Calculated properties

At the r2SCAN level, NiZrP2 [P4/nmm] shows an elastic constant (C11) of 274 GPa, an elastic constant (C12) of 93.2 GPa, an elastic constant (C13) of 116 GPa, an elastic constant (C33) of 261 GPa, an elastic constant (C44) of 78.8 GPa and an elastic constant (C66) of 92.2 GPa. According to r2SCAN, YScCu10 [Pmmm] has a bulk modulus of 128 GPa.